DFT results

| crystal | space group | theory | remark | heat of formation [eV/atom] | experiment |
|---|---|---|---|---|---|
| cubic perovskite PbSnO3 | - | r²SCAN | - | -1.58 | - |
| Ga2SbAs | #44 | PBEsol | doubtful: a label or description may not fit the structure that was computed | -0.11 | - |
| RbCrTe2 | #15 | PBEsol | doubtful: it relaxed to a cell whose proportions differ from the given one's by over 8% | -0.34 | - |
| Sr2VInAl2S8 | #111 | r²SCAN | - | -1.54 | - |
| CaV3O8 | #12 | PBEsol | - | -2.59 | - |
| InCu2SnBi | #12 | PBEsol | - | 0.07 | - |
| Co2C | #162 | MS0 | doubtful: it includes the strain energy of another functional's geometry | 0.38 | Co2C (Pnnm): formation enthalpy = 0.0577 eV/atom (298 K) |
| FePtPd3Mn3 | Pmm2 | SevenNet-0 (machine-learned potential) | not the ground state | -0.15 | - |
| CdBr3 | #5 | PBEsol | - | -0.77 | - |
| Pd5PbSb | #123 | PBEsol | - | -0.35 | - |
| Sc3RhGaAl2SnGe | #46 | rev-vdW-DF2 | doubtful: it includes the strain energy of another functional's geometry | -0.72 | - |
| Au2CuPbS4 | #121 | PBEsol | - | -0.07 | - |